{"formula": "reaction TiH4(g) + e⁻ → TiH3⁺(g, rearranged) + H⁻(g) + e⁻", "xc": "ωB97M-V//ωB97X-D3(BJ)", "remark": "not checked against measurements", "thermodynamic threshold energy at 0 K [eV]": 8.56}
{"formula": "4H-SiC", "sg": "P63mc", "case": "As on Si's site next to interstitial O, 4H polytype, charge +1, C1 symmetry", "xc": "RPBE at r2SCAN's lattice", "oxygen–carbon bond distance in the defect center [Å]": 1.387}
{"formula": "AlH(N(CH3)3)(ads) → AlH(ads) + N(CH3)3(ads) on IrAl(110) (Al/Ir-terminated)", "xc": "rev-vdW-DF2", "remark": "this method puts whole depositions too far uphill; a bond is so stretched that an adsorbate may be little more than its pieces", "energy of reaction with all species adsorbed separately [eV]": 0.25}
{"formula": "polar tetragonal (P4mm) KNbO3(001) slab between the (001) faces of two short-circuited rhodium electrodes", "case": "17 cation planes thick, ending in NbO2, fcc Rh strained to fit the film, abrupt single-domain model", "xc": "r2SCAN+rVV10", "remark": "not checked against measurements; carriers spilled into the film in r2SCAN+rVV10, so barriers and fields reflect a pinned band edge, not the interface", "out-of-plane zero-field polarization of the structure at the film center [μC/cm2]": 28.5}
{"formula": "Hf in place of one Al atom 5.4 Å below the Al-terminated Al3Ti(110) surface", "xc": "rev-vdW-DF2", "height h of Hf above the top atoms of the bare surface [Å]": -5.26, "Hf displacement from the ideal lattice site [Å]": 0.09, "closest hafnium–aluminum contact distance [Å]": 2.79, "closest hafnium–titanium contact distance [Å]": 2.86, "Bader charge on Hf [e]": 0.35, "maximum host-atom displacement [Å]": 0.18}
{"formula": "planar-constrained hexagonal h-AlN with 33.3% of the cations replaced by In", "case": "on a wurtzite-phase (0001) template at -3% epitaxial strain, single quasirandom Al32In16N48 supercell", "xc": "HSE06 on r2SCAN+rVV10 geometries", "remark": "this method missed its lab check", "calculated VBM–CBM gap (counting any defect levels) [eV]": 2.20}
{"formula": "amorphous Si3N4 with 4.3 NH2 and 4.3 NH per nm²", "case": "MoO2Cl2 adsorbed on a full inhibitor layer of 1,2-ethanedithiol (bound by ethanedithiol + NH2* → C2H5S2* + NH3; 3.4 per nm²), less one molecule per cell,, 1.16 nm² cell", "xc": "transition-state theory on HSE06-D3(BJ)//r2SCAN+rVV10", "remark": "not checked against measurements; one patch of a glass that a learned potential made; the reference layer relaxed to a lower form; the slab has a lower form; with estimated vibrations", "Arrhenius E_a for molecular desorption at 400 °C [eV]": 1.07, "decadic logarithm of the molecular desorption rate constant in s⁻¹ at 250 °C": 8.5, "decadic logarithm of the molecular desorption rate constant in s⁻¹ at 400 °C": 10.8, "decadic logarithm of the molecular desorption rate constant in s⁻¹ at 550 °C": 12.2}
{"formula": "ZnInGaO4", "sg": "R3m", "case": "Mg on Zn's site", "xc": "r2SCAN with HSE06 band edges", "only stable charge state q [e]": 0.00}
{"formula": "rearranged bare β-Ga2O3(010) after 2-for-1 replacement of oxygen by fluorine (10.2 O replaced per nm²)", "case": "1.37 nm² surface cell", "xc": "r2SCAN+rVV10", "remark": "a rebuilt layer, which a real surface needn't reach; from a provisional projection", "mean ICOHP for F-Ga pairs where the added F binds to 2 Ga [eV]": -4.54, "mean ICOBI per F–Ga bond, added F with 2 Ga neighbours": 0.39}
{"formula": "Si dangling bond back-bonded to three O atoms near the interface of SiO2 on Si0.75Ge0.25(001) strained to Si", "case": "3.6 Å into the amorphous SiO2 from interface 2, total charge 0, reaction: Si-H + H2O → Si-OH + H2", "xc": "HSE06", "remark": "one path at one site in one model; an end point may not be fully relaxed; the products have a lower arrangement; not checked against measurements", "activation energy of the reverse reaction [eV]": 1.93}
{"formula": "TiN(111) covered by 2/3 ML O + 1/3 ML OH, both on the N sites that continue the bulk lattice", "case": "C atom (bonded to 3 H and C; one of 3 alike) of intact adsorbed GaEt3, surface coverage 1.08 nm⁻²", "xc": "RPBE ΔSCF on r2SCAN+rVV10 geometries", "remark": "its lab check passed, but had no case like this; an idealized termination; the hole is probably overscreened in this small cell", "C 1s core-level binding energy (CLBE, Fermi-level reference, aligned to one measured peak) [eV]": 285.05}
{"formula": "Mo", "sg": "Im-3m", "case": "P on Mo's site", "xc": "PBEsol + defect scattering theory", "residual resistivity per atomic percent in the dilute limit [μΩ cm per at.%]": 6.26}
{"formula": "Si + Ta system (two neutral atoms in free space)", "case": "lowest state found, referenced to the free atoms", "xc": "scalar-relativistic ωB97M-V", "remark": "not checked against measurements; lacks spin-orbit coupling, which matters here", "E_int at R = 0.9 Å [eV]": 185.3, "E_int at R = 1 Å [eV]": 118.2, "E_int at R = 1.1 Å [eV]": 74.75, "E_int at R = 1.2 Å [eV]": 47.49, "E_int at R = 1.3 Å [eV]": 30.41, "E_int at R = 1.4 Å [eV]": 19.33}
{"formula": "amorphous Al2O3 with 7.2 OH per nm²", "case": "reaction O-H* + MoCl5 → O-MoCl4* + HCl at a full inhibitor layer of bis(dimethylamino)dimethylsilane (bound by SiMe2(NMe2)2 + H* → SiC4H12N* + C2H7N; 1.8 per nm²), 1.11 nm² cell, gas at 10 Pa", "xc": "transition-state theory on HSE06-D3(BJ)//r2SCAN+rVV10", "remark": "not checked against measurements; from a constrained structure, not a true saddle; its electronic state is in doubt; one patch of a glass that a learned potential made; the slab has a lower form; the top may be a constrained point on the way into the layer; with estimated vibrations", "log10 of the net rate per site in s⁻¹ at 250 °C, ignoring competing reactions": 2.6, "log10 of the net rate per site in s⁻¹ at 400 °C, ignoring competing reactions": 1.9, "log10 of the net rate per site in s⁻¹ at 550 °C, ignoring competing reactions": 1.5}
{"formula": "clean Ru(0001)", "case": "tricarbonyl(trimethylenemethane)ruthenium adsorbed on a full inhibitor layer of pentanenitrile (bound by BuCN → C5H8N* + ½ H2; 2.5 per nm²), 1.57 nm² supercell, gas pressure 10 Pa", "xc": "transition-state theory on rev-vdW-DF2//r2SCAN+rVV10", "remark": "not checked against measurements; with estimated vibrations", "log10 θ_mol,eq (fractional, non-reactive) at 250 °C": -8.6}
{"formula": "gaseous OsBr4", "case": "name: osmium tetrabromide", "xc": "ωB97M-V//ωB97X-D3(BJ)", "remark": "a ground state's spin is unsure", "Os 5d character of the vertically ionized orbital [%]": 58, "Br 4p character of the vertically ionized orbital [%]": 42, "r.m.s. radius of the orbital that loses an electron on vertical ionisation [Å]": 1.9}
{"formula": "vacant O site with chlorine introduced, located close to where amorphous Al2O3 meets the (001) face of bixbyite In2O3", "case": "a-Al2O3 side of interface 1, d = 1.2 Å", "xc": "HISS", "remark": "one site in one model; a lower structure may be missing; not checked against measurements", "ΔE_pass (vs. molecular Cl2, E_F at bixbyite In2O3 midgap, negative if exothermic) [eV]": -0.42, "passivation reaction energy (negative if exothermic) from HCl, releasing 1/2 H2 (Fermi level at mid-gap of bixbyite In2O3) [eV]": 0.60}
{"formula": "Rh", "sg": "Fm-3m", "case": "randomly placed interstitial B atoms, 12.0 per 100 lattice sites", "xc": "PBEsol", "electronic density of states at the Fermi energy, N(E_F) [states/(eV atom)]": 1.4}
{"formula": "H_i in a-In-Zn-O (In:Zn = 1:5)", "case": "150-atom model no. 6", "xc": "HSE06 (relaxed in HSE06) + transition-state theory with r2SCAN prefactors", "remark": "a learned potential made the glass; the activation energy is too high, to judge by measurements; the highest saddle's energy is only estimated", "log10 of the defect diffusivity in cm²/s, charge +1, 100 °C": -14.5, "log10 of the defect diffusivity in cm²/s, charge +1, 200 °C": -11.8, "log10 of the defect diffusivity in cm²/s, charge +1, 300 °C": -10.1, "log10 of the defect diffusivity in cm²/s, charge +1, 400 °C": -8.9}
{"formula": "zinc-blende SiGe", "sg": "F-43m", "case": "B on Si's site next to a vacancy of Si, an ordered alloy, charge 0, spin 1/2, about Cs symmetry, nucleus: Ge with 4 Si at 2.40 to 2.41 Å, 4.0 Å from the atom with the most spin, mean of 2 alike", "xc": "HSE06", "spin-up minus spin-down electron count in the atom's Voronoi cell [electrons]": 0.035, "s-projected spin magnetization within the atom's PAW sphere [electrons]": 0.003, "net p-electron spin within the atom's projector augmented-wave sphere [electrons]": 0.019, "d contribution to the site's PAW-sphere spin magnetisation [electrons]": 0.001}
{"formula": "orthorhombic (Pca2_1) Hf0.5Zr0.5O2(001) ferroelectric capacitor with Ti-terminated TiN(111) electrodes at zero bias", "case": "8 cation planes thick, ordered alloy, rock-salt TiN strained to fit the film, abrupt single-domain model, polarization counted from cubic fluorite, polarized from bottom to top, with one O vacancy between cation planes 4 and 5 from the bottom, on a site that is fourfold in the bulk, one per 79 Å², neutral cell", "xc": "LDA on r2SCAN+rVV10 geometries", "remark": "not checked against measurements; the film became distorted at an interface", "energy of vacancy formation (uncorrected, O2 reservoir at 0 K) [eV]": 6.53}
{"formula": "HfPdSi", "sg": "Pnma, No. 62", "case": "structure optimized with r2SCAN, axes chosen so that c > a > b", "xc": "HSE06 + Boltzmann transport with a constant relaxation time", "remark": "the same calculation in r2SCAN missed its lab check on Hall coefficients for a constant mean free path; its Fermi surface is small, so slight doping could change this greatly; the mean Hall coefficient's sign depends on the scattering that is assumed", "ordinary Hall coefficient for B ∥ a and ω_cτ ≪ 1 at 295 K (R_H < 0 for electrons) [×10⁻¹⁰ m³/C]": -19.7, "ordinary Hall effect (OHE) coefficient in a weak b-axis magnetic field at 295 K (negative for electrons) [×10⁻¹⁰ m³/C]": 79.8, "ordinary part of the weak-field Hall coefficient at 295 K for H//c (R_H < 0 if electron-like) [×10⁻¹⁰ m³/C]": -1.03, "orientationally averaged weak-field ordinary Hall coefficient at 295 K [×10⁻¹⁰ m³/C]": 19.7}
{"formula": "O-site Cl dopant in amorphous InGaZnO (In/Ga/Zn = 1/3/6)", "case": "avg. over sites", "xc": "r²SCAN", "remark": "a learned potential made the glass; not checked against measurements; some of its traps are shallow in r2SCAN, and may ionise in a larger cell", "trap depth E_c − E_t (1+/1-) [eV]": -0.58}
{"formula": "bare CoSi2(111), ending in a Si-Co-Si trilayer", "case": "surface Si atom (bonded to 4 Co and 3 Si, and to Mo of the adsorbate; 1.5 Å below the adsorbate-free surface's top heavy atom) beside intact adsorbed MoO2Cl2, coverage 0.91 per nm²", "xc": "r2SCAN on r2SCAN+rVV10 geometries", "remark": "partly dissociated, with a bond stretched by over 18%", "Si Bader charge (ground state) [e]": 0.42, "net Bader charge of the core-ionized silicon atom, core-hole charge included [e]": -0.54}
{"formula": "gas-phase protolysis Mo(N(CH3)2)4 + HCl → Mo(N(CH3)2)3Cl + HN(CH3)2", "xc": "PBE0-D3(BJ)//ωB97X-D3(BJ)", "remark": "the same calculation in ωB97M-V missed its lab check on transition metals' reaction enthalpies", "298 K reaction enthalpy [kJ mol⁻¹]": -65.4}
{"formula": "amorphous SiO2 with 4.1 OH per nm²", "case": "C atom (in C6H16HfN2; bonded to 3 H and N; one of 2 alike) of the adsorbed product of the step O-H* + O-Hf(NEtMe)3* → (O)2Hf(NEtMe)2* + HNEtMe (earlier: Hf(NEtMe)4 binds at O-H and loses NEtMe as HNEtMe), coverage 0.69 per nm²", "xc": "r2SCAN ΔSCF on r2SCAN+rVV10 geometries", "remark": "not checked against measurements; one small patch, and a learned potential made the glass; the surface is metastable, as it has a lower form; the product may have lower forms", "C 1s core-electron binding energy (CEBE) relative to that of C with 3 H and one N as bonded neighbors in the free TEMAH molecule [eV]": 0.22, "initial-state C 1s binding energy shift with respect to C bound to 3 H and N in gaseous TEMAH [eV]": 0.73, "contribution of final-state effects to the C 1s XPS shift relative to carbon bonded to 3 H and N in gaseous tetrakis(ethylmethylamido)hafnium [eV]": -0.51}
{"formula": "surface reaction HCHO_ads → CH2_ads + O_ads on Ir(111) with 13.6 × 10¹⁴ cm⁻² of preadsorbed F", "case": "surface cell area 1.03 nm²", "xc": "rev-vdW-DF2", "remark": "this method missed its lab check on clean surfaces' barriers; the barrier may be too high, as the path starts above the reactants' lowest state", "activation barrier relative to the adsorbed reactant [eV]": 1.54, "reverse barrier referenced to the products adsorbed separately [eV]": 0.17}
{"formula": "Si(111), with one H on each top Si atom", "case": "etch step (*Si)2SiH2 + H(g) → (*Si)SiH3 + *Si• (H• breaking the Si-Si back bond; once the site has reacted with 1 H2), 1.15 nm² cell", "xc": "HSE06-D3(BJ)//r2SCAN+rVV10 with a ωB97M-V cluster correction", "remark": "not checked against measurements", "reaction energy from the separated reactants to the product [eV]": -1.27}
{"formula": "single Ru adatom on a single pseudomorphic layer of Ni on Cu(111)", "xc": "PBEsol", "remark": "the same calculation in r2SCAN+rVV10 missed its lab check on metal adatoms; the added element's arrangement is assumed", "atomic adsorption energy with respect to the isolated atom (negative means binding) [eV]": -5.537}
{"formula": "amorphous indium gallium zinc oxide with an atomic ratio of In:Ga:Zn = 10:1:1", "case": "O atom (neighbours In at 2.09 Å (which has 3 O), In at 2.20 Å (5 O), In at 2.27 Å (6 O), In at 2.31 Å (6 O); 3.32 Å from the defect) at an O vacancy (charge +1; the missing O was bonded to 3 In; nearest metals In at 1.7 Å, In at 2.1 Å, In at 2.7 Å, In at 3.0 Å and In at 3.5 Å)", "xc": "LAK on r2SCAN geometries", "remark": "not checked against measurements; a learned potential made the glass; the structure isn't a minimum in HSE06; this form is never the stable one in HSE06", "isotropic ¹⁷O hyperfine constant a_iso [MHz]": -37.6, "smallest-magnitude principal value of the ¹⁷O hyperfine tensor [MHz]": -26.2, "intermediate-magnitude principal value of the ¹⁷O hyperfine tensor [MHz]": -26.6, "largest-magnitude principal value of the ¹⁷O hyperfine tensor [MHz]": -59.8}
{"formula": "CH2NH2 adsorbed on Si-terminated C54-TiSi2(111)", "xc": "RPBE//rev-vdW-DF2", "remark": "the same calculation in rev-vdW-DF2 missed its lab check", "formation energy taking CH4(g), NH3(g) and H2(g) as reference states [eV]": 1.39}
{"formula": "aqueous conversion of [WO2(C2H3O2)(OH)2(H2O)]⁻ (distorted octahedral, singlet, ligand bound by 1 carboxyl O) to [WO2(C2H3O2)(OH)2]⁻ (octahedral, singlet, ligand bound by 2 carboxyl O)", "case": "balanced by liquid water; ligand, in any protonation state: acetate", "xc": "PBE0-D3(BJ)/SMD//B3LYP-D4 with no outer waters", "remark": "not checked against measurements", "standard Gibbs energy change (ΔG°, 25 °C) [kJ mol⁻¹]": -3.8}